Computed values

LaCuGe(11-20) surface in P6_3/mmc (slab thickness = 8.6 Å) was studied in PBE (remark: doubtful), where its density of electronic states g(E) within roughly 0.2 eV on either side of the Fermi level equals 0.450 states/eV per atom.